DFT results

1. MgZnSe₂ (space group No. 115), phosphorus interstitial (Pᵢ), alloy with an ordered atomic arrangement: DD-RSH-CAM (remark: a lower state may be missing; the guest may have taken a host atom's site; a further charge may be stable; this method missed its lab check) max. stable charge state q 3 e
2. Ru(cyclo[CH2CHCHCHCHCH]) adsorbed on Ru(0001) precovered with 3.9 CO per nm², surface cell area 1.02 nm²: optB88-vdW//rev-vdW-DF2 (remark: the same calculation in rev-vdW-DF2 missed its lab check on clean surfaces; it binds differently on the clean surface) ΔE_ads relative to the clean surface (positive = weaker adsorption) -0.05 eV
3. reaction Ir(MeCp)(cod)* → Ir(cyclo[CCH2CH2CHCHCH2CH2CH])(MeCp)* + H* on Ir(111) precovered with 3.7 NH per nm², 1.61 nm² cell, cod: 1,5-cyclooctadiene: RPBE//rev-vdW-DF2 (remark: the layer has a lower arrangement that the search missed; the search may have missed a lower arrangement of the layer; the reactant is unbound in this method, so this means little) forward activation barrier from the adsorbed reactant 1.68 eV
4. amorphous indium gallium zinc oxide with an atomic ratio of In:Ga:Zn = 4:1:1, O atom (bonded to 3 In at 2.04 to 2.13 Å), defect-free, melt-quenched sample 7: r²SCAN (remark: such values missed their lab check; a learned potential made the glass) C_Q(¹⁷O) 4.99 MHz, EFG tensor asymmetry 0.14
5. a free-standing (010) film of 6 cation layers cut from polar orthorhombic (Pca21) Hf0.5Zr0.5O2, polar axis c, Hf and Zr in alternate planes, 2×1 cell, bare, doped with 2 Y for Hf and 1 O vacancy per 53 Å² cell, dopants in the outermost cation layer: LDA on r2SCAN+rVV10 geometries (remark: the same calculation in r2SCAN+rVV10 missed its lab check; includes a rearrangement of a face with the dopants in the middle) yttrium segregation energy with respect to the slab center (negative values favor segregation) -0.072 eV per Y
6. Ti₂AlC (space group No. 194), chromium substitutional on titanium (Cr_Ti): RPBE on r2SCAN geometries (remark: not checked against measurements) dissolution energy of Cr with elemental bulk Cr and Ti as reference states 1.22 eV
7. amorphous Ga-Zn oxide (Ga:Zn = 2:1), Zn atom (bonded to 4 O; 3.41 Å from the defect) at an O vacancy holding one H (charge +1; as H on metal; the missing O was bonded to 2 Ga and 1 Zn; nearest metals Ga at 1.7 Å, Zn at 2.0 Å, Ga at 2.5 Å, Zn at 2.9 Å and Ga at 3.1 Å): r²SCAN (remark: not checked against measurements; a learned potential made the glass; includes a lasting rearrangement of the glass; without the cell's charged background, about 0.2 eV higher per unit of positive charge; with the core hole its sign may differ) initial-state contribution to the Zn 1s binding energy shift from the average over Zn atoms in the defect-free film 0.08 eV, initial-state ΔBE(Zn 1s) vs. the same atom without the defect 0.01 eV
8. bare β-Mo2N(001), recoil ejection of N from the surface, primary knock-on atom N in the topmost position, 5 N–Mo bonds to the slab, directed along the normal toward vacuum, 1.44 nm² cell, 0 K: PBEsol on r2SCAN geometries (remark: not checked against measurements) vertical dissociation energy for removing a neutral nitrogen atom at fixed geometry 9.17 eV
9. silicon (001)-2x1 passivated with hydrogen except at the sites involved, reaction Ga(CH3)2* + H* → GaCH3* + CH4(g) (elimination from an adsorbed fragment; the group's CH3 leaves with the other site's H) at the two atoms of one dimer (Ge-Ga(CH3)2 and Ge-H), 2.36 nm² supercell: transition-state theory on rev-vdW-DF2//r2SCAN+rVV10 (remark: not checked against measurements) common logarithm of the barrier-crossing rate coefficient in s⁻¹ at 400 °C 0.5, common logarithm of the barrier-crossing rate coefficient in s⁻¹ at 600 °C 3.2, common logarithm of the barrier-crossing rate coefficient in s⁻¹ at 800 °C 5.0, common logarithm of the barrier-crossing rate coefficient in s⁻¹ at 1000 °C 6.2
10. Ge(100)-p(2×2) (clean, buckled dimers), surface Ge atom (bonded to 3 Ge, and to Hf of the adsorbate; 0.4 Å below the adsorbate-free surface's top heavy atom) beside the adsorbed product of the step Hf(NMe2)3* → Hf(NMe2)2* + NMe2* (earlier: Hf(NMe2)4 dissociates at its bond to NMe2), areal coverage of 0.78 per square nanometer: PBEsol ΔSCF on r2SCAN+rVV10 geometries (remark: its lab check passed, but had no case like this; a 3p hole stands in for the 3d one; the product may have lower forms) Ge 3d5/2 BE (vs. E_vac of the adsorbate-free surface, one-point calibration to experiment) 33.58 eV, Ge 3d5/2 chemical shift referenced to the substrate's own Ge 3d5/2 line -0.25 eV
11. decomposition of chemisorbed or physisorbed SiH₃Cl to surface-bound SiH₂Cl and H on Si/Ti-terminated Ti₅Si₃(0001): harmonic transition-state theory on optB88-vdW//rev-vdW-DF2 (remark: the same calculation in rev-vdW-DF2 missed its lab check on barriers; the program warned about an electronic state; the saddle has no imaginary mode on a rigid slab; the barrier may be too low, as DFT didn't follow the whole path; it probably has a faster way to split) log10(kf/s⁻¹) at 200 °C 9.5, log10(kf/s⁻¹) at 300 °C 10.1, log10(kf/s⁻¹) at 400 °C 10.5, log10 of the reverse rate constant in s⁻¹ at 300 °C, per site at unit coverages 0.7
12. Ni₂Al₃ (space group No. 164), one Cl atom captured by the Al monovacancy, lowest of the inequivalent Al sites, Cl with 3 Al and 1 Ni neighbours, host Ni atoms displaced from their lattice sites: RPBE on rescaled r2SCAN geometries (remark: not checked against measurements; the lowest interstitial has a host atom off its site, which may take a high barrier to reach; in the undisturbed crystal it would dissolve less, bind to vacancies much more strongly and perhaps move faster; includes the vacancy's move to another kind of site) interstitial Cl–vacancy binding energy without zero-point correction (positive = attractive) 2.17 eV, energy released when the vacancy captures an interstitial Cl atom (positive if exothermic, with r²SCAN zero-point correction) 2.17 eV
13. sublimation 1/2 In2(C4H7O3)2(Me)4(s) → InC6H13O3(g) (C4H7O3 has SMILES COC(=O)C(C)[O-]), molecular crystal, space group P1, 1 formula unit per primitive cell: r2SCAN-D4//rev-vdW-DF2 (remark: the same calculation in rev-vdW-DF2 missed its lab check on differences between like compounds) magnitude of the static lattice energy (vibrations neglected) 133.9 kJ mol⁻¹, Δ_subH at 298 K 128.1 kJ mol⁻¹
14. subsurface interstitial S under the Ni-terminated δ-Ni₂Si(100) surface, axis convention b < a < c, θ(S) = 1.9 nm⁻², preferred site between 2.15 and 4.3 Å deep: BEEF-vdW on rescaled rev-vdW-DF2 geometries (remark: the same calculation in rev-vdW-DF2 missed its lab check on pure metals; a host atom moved far off its site; metastable, as a structure with a displaced host atom lies over 1 eV lower) relative energy vs. surface S 5.46 eV
15. interstitial hydrogen in amorphous tin zinc oxide (Sn:Zn = 1:2), 154-atom cell, configuration 5: HSE06 + transition-state theory with r2SCAN prefactors (remark: a learned potential made the glass; the activation energy is too high, to judge by measurements on In-Ga-Zn oxides) Arrhenius activation energy of the defect diffusivity (q = +1, 100–400 °C) 1.05 eV, log D0 (base 10, D0 in cm²/s) from the Arrhenius relation D = D0 exp(-Ea/kT), q = +1, 100 to 400 °C -1.4
16. m-zirconia, titanium–lanthanum defect pair (Ti_Zr–La_Zr), charge -2, spin 1/2, about C1 symmetry, nucleus: Zr with 7 O at 2.06 to 2.23 Å, 3.27 Å from the atom with the most spin: r2SCAN on HSE06 geometries net spin within the atom's Voronoi cell 0.000 electrons
17. anatase-phase TiO₂(001) with 4.7 monodentate OH per nm², band of the O-H stretch of weakly hydrogen-bonded OH bonded to Ti (2 modes per cell), cell area 1.3 nm²: r2SCAN+rVV10 (remark: such values missed their lab check in r2SCAN+rVV10; the real surface's full reconstruction is left out) ω_harm (intensity-weighted mean) 3582 1/cm, harmonic frequency of the deuterated isotopologue (D replacing H) 2607 1/cm
18. clean (1̄11)-oriented monoclinic HfO₂ surface, C atom (bonded to O and Co, and to O of the surface) of intact adsorbed CoCp(CO)2, areal coverage of 0.76 per square nanometer: HSE06 ΔSCF on r2SCAN+rVV10 geometries (remark: not checked against measurements; less sure, as electrons probably drifted into a level that the hole pulls down) core-level C 1s binding-energy shift (relative to C bonded to O and Co in gaseous CoCp(CO)2) -0.80 eV
19. gas-phase abstraction Ni(dmap)2 + CH₃ → Ni(CH₃N(CH₃)CH₂C(CH₃)O)(dmap) + CH₄, dmap: 1-dimethylamino-2-propoxide: ωB97X-D3(BJ) ΔS of reaction at 1 bar and 298 K 37.4 J/(mol K), zero-point energy correction to the reaction enthalpy -1.9 kJ mol⁻¹
20. solid Li4Rb4(OtBu)8, molecular solid, SG P21, 2 f.u./primitive cell: rev-vdW-DF2 ρ_calc 1.334 g cm⁻³, unique-axis cell parameter 16.995 angstrom
21. polar orthorhombic (Pca21) HfO2 with Er on 6.25% of the cation sites and compensating vacancies on 1.56% of the O sites, clamped to the polar phase's (001) plane at -2% biaxial strain, in its own lowest orientation, one quasi-random Hf30Er2O63 cell: PBEsol (remark: not checked against measurements; 4f levels left out) calculated E_gap (counting any defect levels) 3.44 eV
22. a free-standing (001) film of 6 cation layers cut from polar orthorhombic (Pca21) Hf0.5Zr0.5O2, polar axis c, Hf and Zr in alternate planes, 1×2 cell, with 2 × (OH⁻ added on the positive face and H⁺ added on the negative face), doped with 2 Dy for Hf and 1 O vacancy per 53 Å² cell, dopants in the middle layers: r2SCAN on r2SCAN+rVV10 geometries (remark: not checked against measurements; includes the doped film's leaving its phase; includes a move of the O vacancy to the surface; sensitive to the arrangement of H; its sign can depend on which middle layer the dopants took) doping-induced change in the vacuum level difference (positive polar surface minus negative polar surface) -2.89 eV
23. tungsten carbide (space group No. 187), one B atom captured by the C monovacancy, 6 W and 2 C around the boron atom: r²SCAN closest B-W contact 2.22 angstrom, closest B-C contact 2.84 angstrom, B–vacancy distance (vacancy on the nearest ideal C site) 0.00 angstrom
24. HF/H₃PO₄-driven aqueous cleavage of the Si-O bond in the SiO_xN_y model cluster Si(NH₂)₃-OSiH₃, 1 M pre-complexed etchant, +3 explicit H2O, associative route: ωB97M-V/C-PCM//B3LYP-D4 (remark: this method missed its lab check; in ωB97M-V/SMD it lies below a neighboring minimum, so is no barrier from that side) free energy of the third activated complex (H transfer) relative to the sum of the individual reactant free energies at 25 °C -37.2 kJ mol⁻¹